Simulation summary

[spin-polarized r2SCAN+rVV10 on geometries relaxed without spin] (001)-oriented polar orthorhombic Hf0.5Zr0.5O2 film (space group Pca2_1) between two short-circuited RuAl(110) electrodes, 8 cation planes thick, ordered alloy, CsCl-type RuAl strained to fit the film, abrupt single-domain model, polarization counted from cubic fluorite, with 1/2 O removed and 1/2 F added for each outermost cation at its top interface, polarized away from the top interface (remark: not checked against measurements; includes any change in the interface's reconstruction): energy change from the stoichiometric interface (relative to O2 and F2 at 0 K, uncorrected) = 0.17 eV per O replaced